Formula	System	Theory	Remark	Initial-state C 1s core-level binding energy shift relative to the pristine crystal for an atom 2.4 Å from the defect center [eV]	Initial-state Si 2p ΔBE referenced to the defect-free host (1 atom, distance to defect center 2.4 Å, algebraic minimum over 2 nonequivalent sites at that distance) [eV]	Si 2p BE(defective) − BE(pristine), initial state only, 2-atom mean for the higher-valued of 2 kinds of site at 2.4 Å from the defect centre [eV]	Initial-state E$_B$(defective) − E$_B$(pristine) for C 1s, averaged over 2 atoms 2.8 Å from the defect center [eV]	Initial-state C 1s ΔBE referenced to the defect-free host (1 atom, distance to defect center 3.0 Å, algebraic minimum over 2 nonequivalent sites at that distance) [eV]	C 1s BE(defective) − BE(pristine), initial state only, single atom, higher-valued of 2 kinds of site at 3.0 Å from the defect centre [eV]
4H-silicon carbide	($\mathrm{Ge_{Si}}$–$\mathrm{F_{C}}$) defect complex, 4H polytype, charge +1, on the C site with 4 Si at 1.89 Å and the Si site with 4 C at 1.89 to 1.90 Å	DFT (r2SCAN)	such values missed their lab check	0.73	0.57	1.46	0.38	0.43	0.49